MACE-MPA-0 (machine-learned potential) gives Ta3Ru4Cu (Pmmm, orthorhombic) a lowest optical phonon frequency at Γ (imaginary shown as negative) of 82.89 cm-1.
rVV10 gives Cu2ZrTe3 (P21/m, monoclinic) a density of electronic states g(E) within roughly 0.4 eV on either side of the Fermi level of 0.182 states/eV per atom.
DSH predicts that SeO2 (Pmc21) has a calculated direct band gap of 6.791 eV and a median of the energy distribution of optical transitions of 10.12 eV.
PBEsol gives TiRuRhIn (F-43m, cubic) an elastic stiffness c44 of 101.3 GPa, a ν (Hill average) of 0.304, a polycrystalline longitudinal elastic wave velocity v_l of 5.779 km s⁻¹, an aggregate shear-wave velocity V_S of 3.066 km s⁻¹ and a Debye temperature from elastic constants of 412.5 K.
r2SCAN gives BeCdHgSe3 (Cm, monoclinic) a K_0 of 58 GPa.
Measurements on Mo0.5Ru0.5 (alloy) find a band gap of 0 eV (a metal, no gap). PBEsol gives MoRu (R-3m) a calculated energy band gap of 0.00 eV.
PBEsol+DMFT predicts that Ta3TiMn8Al4 (Pm-3m, cubic) has a largest screened d-shell local moment in the paramagnetic phase of 1.032 μ_B, a largest instantaneous d-shell magnetic moment of 2.150 μ_B and a mass enhancement m*/m of 2.192.
PBEsol+DMFT gives Ti3TaTl2C2 (P3m1, trigonal) (at p = 1.5 GPa) a calculated energy band gap of 0.00 eV.
HSE06+D3(BJ) predicts that C3H6Cl6Si3 (P-1, triclinic) (at p = 0.5 GPa) (remark: doubtful) has an electron band mass of 2.41 m_e.
r2SCAN predicts that Au2In (Pnma, orthorhombic) (cell parameters taken from Pd2In) has a density of electronic states g(E) within roughly 0.4 eV on either side of the Fermi level of 0.244 states/eV per atom.
HSE06 gives Li2Lu2Pd2PbSi (R3m, rhombohedral) a calculated energy band gap of 0.45 eV.
r2SCAN predicts that Na4SeO5 (I4, tetragonal) has a cell volume per atom of 12.2 Å³/atom.